DFT results

| Crystal | System | Method | N–Mo nearest-neighbour distance [Å] |
|---|---|---|---|
| subsurface N interstitial at the Si-terminated (112) surface of tetragonal MoSi2 | the most weakly bound atom of an adsorbed layer of 4.8 N atoms/nm² (4 per cell), with the others left on the surface, most stable site up to 2.15 Å deep | rev-vdW-DF2 | 2.17 |